DFT results

Within r2SCAN+rVV10 on rev-vdW-DF2 geometries, an ordered monolayer of the silanetriol C4H12O3Si (O-H* + R-Si(OH)3 → O-Si(OH)2R* + H2O, R = butyl) on hydroxylated rutile SnO2(110), with 4.7 terminal OH and 4.7 bridging OH per nm² (3.11 molecules per nm², 2 per cell) (remark: this kind of calculation missed its lab check; sensitive to the slab's thickness; such changes were mostly too negative; the silanes aren't cross-linked; includes a rearrangement of the surface) is found to have a coating-induced work function change Δφ from the vacuum level shift under flat-band conditions of 0.00 eV.
An ordered monolayer of the carboxylic acid C7H5F9O2 (R-COOH → RCOO* + ½ H2, R = 1H,1H,2H,2H-perfluorohexyl) on bare Pt(111) substrate (3.75 molecules per nm², 1 per cell) was studied in rev-vdW-DF2 (remark: this kind of calculation missed its lab check; such changes were mostly too negative), where its work-function modification Δϕ due to the coating equals 0.02 eV.